the magnesium osmium nitride Mg<sub>4</sub>OsN<sub>4</sub> in P-43m was studied in PBE (remark: doubtful), where its average DOS within approximately ±0.2 eV of the Fermi level equals 0.548 states/eV per atom. intermetallic Li<sub>2</sub>RhAl in F-43m was studied in PBEsol, where its average DOS within approximately ±0.2 eV of the Fermi level equals 0.333 states/eV per atom, its mean carrier speed at the Fermi energy equals 7.747 10⁵ m/s, its modulus of rigidity (Hill average) equals 39.28 GPa, its Young's modulus E in the Hill approximation equals 102.3 GPa, its single-crystal elastic constant C11 equals 114.6 GPa and its single-crystal elastic constant C12 equals 71.88 GPa.